Simulation summary

- VPd2Ni in P4/mmm, on the lattice of VPd2Au: r²SCAN+rVV10 net magnetic moment 0.77 μB per atom